Calculated properties

## monoclinic Ca2LaIrO6 (P21/c)
r2SCAN meta-GGA results
Ir atomic magnetic moment μ(Ir): 0.87 Bohr magnetons